First-principles data

Calculations on triclinic Cl1 Cu1 I1(1 0 0) surface (space group P-1, no. 2) (12.1 Å thin film) with DFT (r2SCAN) yield a surface energy σ of 0.26 J/m2.

Calculations on rhombohedral ordered Mg₀.₅Cd₀.₅S(11-20) surface (space group R3m, no. 160) (10.2 Å thin film) with hybrid DFT (HSE06) yield an EA of 3.50 eV.